Simulation summary

[HISS] C vacancy with N in place of Si beside it near the interface of SiO2 on the polar faces of 4H-SiC, 3.8 Å deep in 4H-SiC, interface 1, Si-face (0001) 4H-SiC/SiO2 (remark: one site in one model; shallow levels aren't counted; the defect moves or rebonds away from this site; includes a wider rearrangement of the stack; a broken-symmetry spin state): favoured charge state with the Fermi energy at the 4H-SiC VBM = 0.00 e, q at E_F = E_CBM (4H-SiC) = -3 e